First-principles data

When In₃S₄ (space group Cmmm) is calculated with PBEsol, the Debye temperature (elastic) is 306.3 K.

When BaSn2Te3 (space group P-3m1) (P3m1 order with 33% unlike pairs) is calculated with PET-OMAD-S (machine-learned potential), the Debye temperature (elastic) is 185.6 K.

We ran r2SCAN on HfN₃Zr₂ (space group P2₁/m) and found that its Debye temperature (elastic) is 599.2 K.

When O₆ScTaZr (space group P-31c) (at the lattice parameters of ScTiTaO₆) is calculated with r2SCAN, the Debye temperature (elastic) is 568.9 K.

When AsNO (space group Cc) is calculated with PBEsol, the Debye temperature (elastic) is 339.2 K.

We ran PBEsol on AlPt (space group R-3m) and found that its Debye temperature (elastic) is 304.3 K.

When Ag₇Au₃ (space group C2/m) is calculated with PBEsol, the Debye temperature (elastic) is 212.4 K.

When Al₇Ba₂Ir₂Sn (space group P2/m) is calculated with PBEsol, the Debye temperature (elastic) is 296.1 K.

When YbPd2Pt (space group P4/mmm) is calculated with PBEsol, the Debye temperature (elastic) is 263.9 K.

We ran r2SCAN on Ag₂Au₃MgSc (space group C2) and found that its Debye temperature (elastic) is 193.9 K.

We ran HSE06 on GdLa₃O (space group P4/mmm) and found that its Debye temperature (elastic) is 216.8 K.

When Ge₂Pd₃Si₂Zr (space group Pm) (at the lattice parameters of ZrCo₃Ge₂Si₂) is calculated with r2SCAN, the Debye temperature (elastic) is 327.2 K.

When AsCl₆Cs₂Cu (space group Fm-3m) is calculated with PBEsol, the Debye temperature (elastic) is 213.0 K.

When Zr3CP (space group Cmcm) is calculated with PBEsol, the Debye temperature (elastic) is 524.6 K.

When CoGe₂NiTi₂ (space group Pmc2₁) (at the lattice parameters of Ti₂CoIrGe₂) is calculated with PBEsol, the Debye temperature (elastic) is 445.1 K.

When B2 NiAl (space group Pm-3m) is calculated with EAM (force field), the Debye temperature (elastic) is 487.0 K.